| formula | symmetry | theory | formation energy [eV per atom] | experiment |
|---|---|---|---|---|
| tetragonal AgO | - | DFT (PBE) | -0.1 | Ag2O2 (P21/c): formation enthalpy = -5.8 kcal/mol (298 K) |
| K2NiF4-type Ca2SiO4 | I4/mmm | r2SCAN meta-GGA | -3.2 | Ca2SiO4 (phase not stated): formation enthalpy = -538.5 kcal/mol, or -3.336 eV/atom (298 K) |
| HoAgSe2 | P-421m | r2SCAN meta-GGA | -1.4 | - |
| Ti2FeCo2Sb2 | P-4m2 | r²SCAN+rVV10 | -0.4 | - |
| zircon-type SmAsO4 | - | r2SCAN meta-GGA | -2.6 | - |
| KIrF6 | R-3 | r2SCAN meta-GGA | -2.1 | - |
| Y2Se2S | Pmmm | HSE06 hybrid DFT | -2.2 | - |
| CuCo2FeS4 | C2 | r2SCAN meta-GGA | -0.5 | - |